Computed values

compound	symmetry	method	remark	result
Na₂UF₆	P3̄, #147	r²SCAN+U	the magnetic order is undecided	maximum local magnetic moment 1.68 μB; magnetization 0.00 T; min(E_non-FM) − E_FM 0.0 meV per magnetic atom
DyYNi3P3O	P4/nmm	r²SCAN	4f levels left out	computed electronic band gap 0.00 eV